Computed values

Crystal & Symmetry & Case & Method & Remark & Result \\
\hline
La2AgAuGa4 & Amm2 & - & HSEsol+SOC & - & computed E$_g$ 0.00 eV \\
Zr2Pt2Ga & C2/c & (010) surface, 11.2 Å film & r2SCAN+SOC & - & DOS within ~0.2 eV of E$_F$ 0.729 states/eV per atom \\
TiTe$_2$ (titanium(IV) telluride) & #186 & Bi substitutional on Te (BiTe) (site 1 of 2), 1 out of 16 & LDA & - & substitution energy E$_{sub}$ 1.25 eV \\
Cu$_4$C$_4$N$_4$Se$_3$S & #160 & - & r²SCAN & - & reciprocal of the direction-averaged inverse hole effective mass 0.570 mₑ; ΔE$_{mix}$ vs. R3m CuCNS and R3m CuCNSe 0.996 meV per atom \\
Nb$_4$W$_3$ (0 1 0) & #8 & film 8.0 angstroms in thickness & HSE06 & - & computed E$_g$ 0.00 eV \\
Ti$_5$GaSb$_2$ & #140 & neutral Ga vacancy (VGa), 32-atom supercell, referenced to the pure elements & r²SCAN & - & formation energy E$_f$ 3.47 eV \\
TbAl$_2$Ge$_2$ & #164 & - & GGA-PBEsol & - & DOS within ~0.2 eV of E$_F$ 1.642 states/eV per atom; spin polarization near E$_F$ -85.09 %; maximum local spin moment 5.764 μB \\
AgGaAl$_5$ & #123 & - & rMS-RPBEl & - & DOS within ~0.4 eV of E$_F$ 0.395 states/eV per atom \\
MgLaZn$_2$In (1 0 0) & #119 & film 6.6 angstroms in thickness & GGA-PBEsol & - & work function Φ 3.70 eV \\
Rb$_5$Cl$_4$I (1 0 0) & #12 & film 20.5 angstroms in thickness & GGA-PBEsol & - & electron affinity χ 1.08 eV \\
stannite Cu$_2$HgSiTe$_4$ & - & Mo substitutional on Hg (MoHg), 1 out of 4 & r²SCAN & doubtful: the run may have ended in a false, metastable or unconverged electronic or spin state & a 6.139 angstrom; c 11.80 angstrom; avg. dopant–NN distance (4 neighbors) 2.660 angstrom; ΔV$_{atom}$/V$_{atom}$ -0.814 % \\
SmOBr (samarium oxide bromide) & #129 & (1 0 0) surface plane, film 3.9 angstroms in thickness & GGA-PBEsol & - & γ$_{surf}$ 0.47 J/m2 \\